Computed values

[HISS] rhombohedral Ag-Cu-Al compound Ag2CuAl2(10-11) (R-3m, No. 166), thickness t = 9.9 Å: work function = 4.03 eV
[r2SCAN+rVV10] hexagonal La-Ru-In compound La3RuIn(10-10) (P63/mmc, No. 194), thickness t = 19.5 Å: work function = 3.06 eV
[r2SCAN+D3(BJ)] monoclinic Ta2WGe3Si3(001) (C2, No. 5), thickness t = 19.8 Å: work function = 4.19 eV
[HSE06] zirconium vanadium telluride ZrVTe4, isolated sheet: work function = 5.39 eV
[PBEsol] orthorhombic titanium vanadium germanide Ti2VGe6(001) (C222, No. 21), thickness t = 6.7 Å: work function = 4.07 eV
[HSE06] tetragonal niobium manganese phosphide NbMn4P2(001) (P42/mnm, No. 136), thickness t = 7.2 Å: work function = 4.20 eV
[r2SCAN] monoclinic Ca2Mn2P2N(010) (C2/m, No. 12), thickness t = 3.7 Å: work function = 3.84 eV
[rev-vdW-DF2] VPt4Pd2 (C2/m), (110) surface, 7.0 Å film: work function = 5.32 eV
[SCAN+rVV10] tetragonal calcium nickel germanide CaNiGe(100) (P4/nmm, No. 129), thickness t = 8.3 Å: work function = 3.37 eV
[r2SCAN+SOC] Mo2ReSe6 (Cm), sheet, 2 layers: work function = 4.14 eV
[SOGGA] Ti2Nb5Mo (I4/mmm), (100) surface, 4.6 Å film: work function = 4.37 eV
[r2SCAN+D3(BJ)] TaSn2S2Se4 (C2/m), sheet, 1 layer: work function = 5.40 eV
[SCAN+rVV10] orthorhombic Y-Ir-Ga compound YIrGa(001) (Pnma, No. 62), thickness t = 7.7 Å: work function = 3.06 eV
[r2SCAN] IrCo7Ni2 (C2/m), (100) surface, 6.2 Å film: work function = 4.51 eV
[PBEsol] SrAg2GaSn (Imm2), (010) surface, 9.0 Å film: work function = 3.73 eV
[HSE06] Ta4Mo, (001) film, about 8 Å thick ({100} on the underlying cubic axes): work function = 3.95 eV
[SCAN+rVV10] tetragonal La-Ir-Ga compound LaIrGa3(100) (I4mm, No. 107), thickness t = 4.3 Å: work function = 3.82 eV
[SCAN+rVV10] monoclinic hafnium selenide Hf3Se4(010) (C2/m, No. 12), thickness t = 8.9 Å: work function = 4.00 eV
[PBEsol] tetragonal Y-Sc-Cu compound YScCu(110) (I4mm, No. 107), thickness t = 9.4 Å: work function = 3.11 eV
[HISS] orthorhombic Ta-Rh-Pt compound Ta6RhPt5(001) (Immm, No. 71), thickness t = 5.9 Å: work function = 4.67 eV
[vdW-DF3-opt2] LaIrAl2 (R3m), (11-20) surface, 4.4 Å film: work function = 3.16 eV
[MS-B86bl] tetragonal HfZr2CN2(110) (I4/mmm, No. 139), thickness t = 6.9 Å: work function = 2.33 eV
[HISS] rhombohedral Mn-Fe-Co compound Mn3Fe2Co2(11-20) (R-3m, No. 166), thickness t = 3.6 Å (remark: doubtful): work function = 3.64 eV
[PBEsol] PtAu3, (11-20) film, about 7 Å thick ({110} on the underlying cubic axes), with Pd for the outermost Au: work function = 4.81 eV
[HSE06] marcasite-type CoSe2(010), thickness t = 8.6 Å: work function = 5.36 eV
[r2SCAN+D3(BJ)-ATM] rhombohedral Ba4SiGe(11-20) (R-3m, No. 166), thickness t = 8.3 Å: work function = 2.44 eV
[PBEsol] SnAu (Pm-3m), (110) surface, 9.9 Å film: work function = 4.36 eV
[PBEsol] tetragonal Mn-Ni compound MnNi2(001) (I41/amd, No. 141), thickness t = 16.2 Å: work function = 4.69 eV
[PBEsol] γ-ZrH(101), thickness t = 10.8 Å: work function = 3.97 eV
[PBEsol] monoclinic Ag2Te2Se(100) (C2/m, No. 12), thickness t = 6.9 Å: work function = 4.59 eV
[HSE06] Ti3Sb (I4/mcm), (101) surface, 9.3 Å film: work function = 3.59 eV
[PBEsol] tetragonal Cd4FeOSe4(100) (I-4, No. 82), thickness t = 18.1 Å: work function = 4.76 eV